DFT results

## Hg2As3P (space group Pc, no. 7)
HISS results
energy of mixing from HgP2 and HgAs2 in the Pna21 structure: 19.43 meV/atom